Task: estimate the r²SCAN result for Ba6NaCd2In3 (Immm) (remark: doubtful: it includes the strain energy of another functional's geometry).
Answer: excess enthalpy over a mechanical mixture of Fm-3m Ba2CdIn and Fm-3m Ba2NaIn -9.902 meV atom⁻¹